Compound & System & Method & Intrinsic atomic orbital charge on the central Ge [e] & Intrinsic atomic orbital charge on the leaving Si [e] \\
\hline
second transition state for cleavage of the Ge–Si bond in the SiGe cluster model GeH2(SiH3)-SiH3 by OH⁻ in water & 2 further explicit waters, etchant at 1 mol/L, direct path with no adduct; at this point: H transfer & ωB97M-V/SMD//B3LYP-D4 & 0.63 & 0.03 \\